r2SCAN gives ZrFeSn [F-43m] (elements: metals) an energy of the cheapest swap of two unlike atoms of 2.36 eV.

r2SCAN predicts that Pd5 Y3 [Cmcm] has an energy of the cheapest swap of two unlike atoms of 1.88 eV.

r2SCAN predicts that Fe1 Sb1 Ti1 [P42/mmc] has an energy of the cheapest swap of two unlike atoms of 2.14 eV.

r2SCAN gives Si6 W5 [I4/mmm] (elements: metals) an energy of the cheapest swap of two unlike atoms of 3.35 eV.

r2SCAN gives monoclinic Ag3VO4 (elements: metals) an energy of the cheapest swap of two unlike atoms of 3.07 eV.

r2SCAN predicts that Fe1 Pt2 Zn1 [P4/mmm] (elements: metals) has an energy of the cheapest swap of two unlike atoms of 0.21 eV.

r²SCAN+rVV10 predicts that La3 Sb5 Ti1 [P63/mcm] (elements: metals) has an energy of the cheapest swap of two unlike atoms of 3.37 eV.

r2SCAN predicts that Gd1 O6 Ta1 Ti1 [Pna21] (elements: metals) has an energy of the cheapest swap of two unlike atoms of 0.16 eV.